Simulation summary

At the GGA-PBEsol level, monoclinic (P21/c) Hf0.5Zr0.5O2 with La on 6.25% of the cation sites and compensating vacancies on 1.56% of the O sites (clamped to the polar phase's (111) plane at +3% biaxial strain, in its own lowest orientation, one quasi-random Hf15Zr15La2O63 cell) (remark: not checked against measurements) shows a shortest edge length of the pseudo-cubic unit cell of 5.008 Å, an intermediate pseudo-cubic cell parameter of 5.171 Å and a maximum pseudocubic lattice parameter of 5.359 Å. At the rev-vdW-DF2 on r2SCAN+rVV10 geometries level, the reaction Si-O + H2O → Si-OH + H-O of one molecule with one Si-O bond in a-SiOCN containing 11 at.% H (Si<sub>40</sub>O<sub>40</sub>N<sub>18</sub>C<sub>10</sub>H<sub>14</sub> cell) (scission of one 1.68 Å bond chosen for its low-lying transition state, with 2 O and 2 C around the attacked silicon and 2 Si subtending 133° at the leaving oxygen) (remark: the same calculation in r2SCAN+rVV10 missed its lab check on reaction energies; the glass is a bond-switching model; the attacked bond doesn't fully break) shows an overall reaction energy from the free gas molecule and guest-free glass to the product (negative if downhill) of 0.36 eV.